Simulation summary

formula  space group  case  theory  remark  result  observed
BaHfAs$_2$O$_8$  #147  -  MACE-MPA-0+D3(BJ) (machine-learned potential)  -  volume 15.5 A^3/atom  -
CuHg$_2$GaTe$_4$  #8  keeping the CuHg$_2$InTe$_4$ lattice  HSE06  -  theoretical electronic band gap 0.18 eV  -
CaYSe$_2$  #166  -  PBEsol  -  Debye characteristic temperature from elastic data 331.5 K  -
Cu$_3$AgBr$_4$  #215  -  HSE06  -  ΔH$_{mix}$ relative to CuBr (F$\bar{4}$3m) and AgBr (F$\bar{4}$3m) 8.503 meV/atom  -
InSb  #166  -  HISS  -  near-Fermi-level density of states (DOS, window half-width ≈ 0.2 eV) 0.528 states/eV per atom; mean magnitude of the group velocity on the Fermi surface 10.89 10⁵ m/s  -
InSe  #12  -1.5% uniaxial strain parallel to [001]  HSE06+D3  -  minimum optical phonon frequency ω$_{min}$ at the Γ point (imaginary modes negative) 66.24 cm^-1  -
Ba$_4$PI$_2$Br$_3$  #8  -  r2SCAN  -  highest phonon frequency at q = 0 for the cell used in the calculation 199.7 cm^-1  -
TiFeNiAl  #216  +4.5% biaxial strain in (001), no Poisson relaxation  WC  -  near-Fermi-level density of states (DOS, window half-width ≈ 0.2 eV) 0.683 states/eV per atom; mean magnitude of the group velocity on the Fermi surface 2.547 10⁵ m/s; electron spin polarization in an energy window around E$_F$ 25.28 %; maximum local spin moment 0.748 μ_B  -
Ba$_2$IrZnN  #123  -  PBEsol  -  volume 24.4 A^3/atom  -
MoPd$_4$  #87  +3% isotropic strain within the (001) plane  r2SCAN  -  ε$_⊥$ (normal to the (001) plane) -3.772 %  -
kesterite-type Cu$_2$ZnGeTe$_4$  -  +2% uniaxial strain parallel to [100]  vdW-DF3-opt2  -  volume 27.5 A^3/atom  -
ordered CdBe$_2$S$_{2.5}$Se$_{0.5}$  #160  -  PBEsol  -  formation enthalpy -0.80 eV/atom  -
NaNbSe$_3$  #148  -  HSE06  without LO-TO splitting  highest Γ-point phonon frequency 282 cm^-1  -
NbCo2Cu  Fm-3m  -0.75% biaxial strain in the (001) plane  mBEEF  -  volume 12.0 A^3/atom  -
Zr3Sc2Zn  P4/mmm  -  PBEsol  -  formation enthalpy -0.07 eV/atom  -
SrAg2SiSTe3  Cm  -  BEEF-vdW  -  theoretical electronic band gap 0.86 eV  -
ordered Mg$_{0.25}$Cd$_{0.75}$Se$_{0.25}$Te$_{0.5}$S$_{0.25}$  #6  -  GLLB-SC  -  effective mass of electrons 0.14 m_0  -
HfCu$_5$Al  #123  -  PBEsol  -  minimum optical phonon frequency ω$_{min}$ at the Γ point (imaginary modes negative) -75.59 cm^-1  -
CaHgI2  #166  -  LDA  -  formation enthalpy -1.37 eV/atom  -
stannite Cu$_2$HgGeS$_4$  #121  -1.5% uniaxial strain parallel to [110]  PBEsol  -  minimum optical phonon frequency ω$_{min}$ at the Γ point (imaginary modes negative) 43.78 cm^-1  -
MgNi$_2$Al  #123  -  PBEsol  -  Debye characteristic temperature from elastic data 445.1 K  -
CuAlSeS  #9  -  HSE06  -  volume 20.2 A^3/atom  -
Cd$_2$Be$_3$S$_2$Te$_3$  #160  -  r2SCAN  -  volume 23.8 A^3/atom  -
RuNiAl2  Fm-3m  -  r2SCAN  -  compression modulus 200 GPa  -
Li$_2$MoOF$_5$  #8  -  PBEsol  -  compression modulus 57 GPa  -
ordered Cd$_{0.8}$Hg$_{0.2}$S$_{0.4}$Se$_{0.6}$  #160  -  HSE06  -  volume 27.6 A^3/atom  -
ordered In$_{0.5}$Ga$_{0.5}$As$_{0.25}$Sb$_{0.75}$  #25  +1% isotropic strain within the (100) plane  rev-vdW-DF2  -  strain energy per atom 1.446 meV/atom; avg. in-plane stress (+ = tension) 0.803 GPa  -
Cu3VS3Se  R3m  +1.5% uniaxial strain along [11-20], other dimensions held  r2SCAN  -  total (electronic + ionic) dielectric constant 7.3  -
ordered IrSbSe$_{0.75}$S$_{0.25}$  #146  -  SCAN+rVV10  -  theoretical electronic band gap 1.33 eV  -
Mo3Co2Ni  P-6m2  -  LDA  -  near-Fermi-level density of states (DOS, window half-width ≈ 0.2 eV) 1.103 states/eV per atom; electron spin polarization in an energy window around E$_F$ -3.26 %; maximum local spin moment 0.358 μ_B  -
Cd$_2$OTe  #122  +1.5% isotropic strain within the (001) plane  r2SCAN  -  lattice constant a 5.883 Å; lattice parameter c 11.05 Å; ρ 6.396 g/cm^3; mean NN distance 2.378 Å; smallest first-neighbour distance of oxygen 2.220 Å; longest O–X distance (X = first-shell neighbor) 2.220 Å  -
AgAlSnSe$_4$  #82  -  HSE06  -  theoretical electronic band gap 2.10 eV  AgAlSnSe4 (tetragonal): band gap = 1.85 eV